Computed values

Q: What does r²SCAN give for the lutetium chromium silicide LuCr₂Si₂ in I4/mmm?
A: The bulk modulus is 105 GPa.